Computed values

Hf4CN3 (Pmmm)
functional: PBEsol
B0: 282 GPa

Sc2ZrMg (Pmm2)
functional: PBEsol
B0: 60 GPa

LaRu2SiAs (No. 107)
functional: PET-OMAD-S (machine-learned potential)
B0: 130 GPa

Ag2Ni5 (No. 139)
functional: MACE-MPA-0 (machine-learned potential)
B0: 150 GPa

BeCd2SeTe2 (P3m1)
functional: PET-OMAD-S (machine-learned potential)
B0: 46 GPa

V9Ti2Re (No. 65)
functional: PET-OMat-S (machine-learned potential)
B0: 161 GPa

Cd4SbAsBr2 (No. 82)
functional: PBEsol
B0: 32 GPa

InB2N3 (P3m1)
functional: SevenNet-l3i5 (machine-learned potential)
B0: 195 GPa